We ran PBEsol on a Pb_Hg center in Cd₂HgTe₃ (Cc) (substitution level 1/6) and found that its substitution energy is 0.28 eV.

When Hg substituting for Zn in ZnSn2 (Fm-3m) (1 in 8) is calculated with PBEsol, the substitution energy is 0.09 eV.